Computed values

formula; symmetry; system; functional; remark; result
Ca3Si9B36C; R3m; electrons; r²SCAN with spin–orbit coupling; -; "Seebeck coefficient at 600 K (doping 1e+18 per cm³) -562 μV/K; Seebeck coefficient at 600 K (doping 1e+19 per cm³) -365 μV/K; Seebeck coefficient at 600 K (doping 1e+20 per cm³) -175 μV/K; Seebeck coefficient at 600 K (doping 1e+21 per cm³) -57 μV/K"
BaPdP2O8; R-3, #148; -; DFT (r2SCAN); without LO-TO splitting; top optical phonon 1119 cm-1